At the harmonic transition-state theory on RPBE//rev-vdW-DF2 level, the reaction BH3* → BH2* + H* on Mo(110) precovered with 2.3 (Cp) per nm² (1.75 nm² cell) (remark: the barrier may be too high, as the path starts above the reactants' lowest state) shows a log10 k<sub>f</sub>(200 °C) in s⁻¹ of 8.7, a log10 k<sub>f</sub>(300 °C) in s⁻¹ of 9.6, a log10 k<sub>f</sub>(400 °C) in s⁻¹ of 10.2 and a common logarithm of the rate constant of the back reaction in s⁻¹ per site, at 300 °C and unit coverages of 7.9.
At the DFT (PBEsol) level, ZnO (wurtzite), Cd content 8.33% of cation sites ((0001) film, ε<sub>xx</sub> = ε<sub>yy</sub> = +3%, single SQS cell (Zn<sub>44</sub>Cd<sub>4</sub>O<sub>48</sub>)) (remark: not checked against measurements; the gap is narrow, which makes responses unsure) shows a longitudinal bulk acoustic wave velocity along the c axis, open circuit of 5.57 km/s.
At the DFT (PBEsol) level, the band of the bend of OH bonded to Si (mixed with the antisymmetric Si-O stretch of OH bonded to Si; the 3rd highest in wavenumber of 3 such; one mode per cell) at the reacting site before the step O-H* + (O)2Hf(NEtMe)2* → (O)3Hf(NEtMe)* + HNEtMe (earlier: Hf(NEtMe)4 binds at O-H and loses NEtMe as HNEtMe, then the grafted group loses NEtMe as HNEtMe to another O-H) on amorphous SiO2 with 4.1 OH per nm² (1.5 nm² cell) (remark: such values missed their lab check in r2SCAN+rVV10; one small patch, and a learned potential made the glass) shows a wave number (harmonic) of 896 cm-1.
At the r2SCAN meta-GGA level, an isolated 1.34 nm thick (100) slab of tantalum carbide [Fm-3m, #225] (6 atomic layers thick, [001] transport direction, T = 300 K) (remark: not checked against measurements) shows a ballistic conductance per unit width G/W of 14.9 G₀/nm, a G<sub>ballistic</sub>/A of 0.864 ×10¹⁵ S/m², a ratio of ballistic conductance per cross-sectional area to that of the bulk of 0.918 and a fraction of bulk conductivity at the same constant scattering time of 0.837.
According to DD-RSH-CAM, interstitial Cr in monoclinic As2Se3 [P21/c] has a nearest-neighbour Cr–Se distance, charge state +2 of 2.62 Å and a nearest-neighbour Cr–Se distance, charge state +1 of 2.68 Å.
According to rev-vdW-DF2, ZnF<sub>2</sub>* → ZnF* + F* on Pt(111) (remark: this method missed its lab check) has a forward activation barrier from the adsorbed reactant of 0.28 eV and an energy of the activated complex relative to the reactant in the gas phase of -0.78 eV.
According to PBEsol ΔSCF on HSE06 geometries, an N atom (bonded to 2 Si at 1.67 to 1.73 Å and 1 Al at 1.85 Å; bonded to the added Al; 2.9 Å into the amorphous Si3N4 from the interface) at a Si dangling bond (backed by three N) with Al in place of the Si (charge -3; spin moment 1 μB; 2.1 Å into the amorphous Si3N4 from the interface) in a stack of SiO<sub>2</sub>/Si<sub>3</sub>N<sub>4</sub> (remark: atoms' shifts narrowly missed their lab check; one small model of the interface; the mean of any spin-split line) has a XPS binding-energy shift of N 1s from the same atom's defect-free value of -2.57 eV.
According to r²SCAN+rVV10, a tantalum adatom on iron (100) (remark: this method missed its lab check on metal adatoms) has a ΔE<sub>ads</sub> from the free atom (negative = exothermic) of -6.424 eV.
At the ωB97X-D3(BJ) level, the gas-phase protolysis NbCl5 + CH3C(O)OH → Nb(CH3C(O)O)Cl4 + HCl shows a reaction entropy change ΔS at 298 K and a pressure of 1 bar of -25.4 J/(mol K) and a ΣZPE(products) − ΣZPE(reactants) of -11.9 kJ mol⁻¹.
At the ωB97M-V//ωB97X-D3(BJ) level, the gas-phase protolysis TaH3Cp2 + HCl → TaH3CpCl + CpH (remark: this method missed its lab check on transition metals' reaction enthalpies) shows a ΔH<sub>r</sub>(T = 298 K) of 67.8 kJ mol⁻¹, a ΔG<sub>r</sub> at 1 bar and 100 °C of 46.4 kJ mol⁻¹, a ΔG<sub>r</sub> at 1 bar and 200 °C of 40.8 kJ mol⁻¹, a ΔG<sub>r</sub> at 1 bar and 300 °C of 35.4 kJ mol⁻¹ and a ΔG<sub>r</sub> at 1 bar and 400 °C of 30.1 kJ mol⁻¹.
At the ωB97M-V/C-PCM//B3LYP-D4 level, the aqueous cleavage of the B-O bond of B(OH)2-OSi(OH)3 (a cluster model of borosilicate glass) by OH⁻ (no further explicit waters, etchant at 1 mol/L, associative path) (remark: this method missed its lab check; the change with temperature is unreliable; with so few waters the barrier may be far off) shows a base-10 logarithm of the per-bond Eyring rate in s⁻¹ at 80 °C and an etchant concentration of 1 mol L⁻¹ of 3.8.
According to ωB97M-V/C-PCM//B3LYP-D4, the breaking by F⁻ in the presence of NH<sub>4</sub>⁺, in water, of the Si-Si bond of an edge SiF<sub>2</sub>-Si on a ten-atom silicon cage capped with H (a (100)-face cluster model of silicon) (microsolvated by 3 additional H2O, c(preassociated etchant) = 1 mol/L, associative path) (remark: this method missed its lab check; no saddle was found, so a constrained structure stands in for it; in ωB97M-V/SMD it lies below a neighboring minimum, so is no barrier from that side) has a Gibbs free energy of TS2 (Si–Si bond cleavage) relative to the separated reactants at 25 °C of 30.6 kJ mol⁻¹.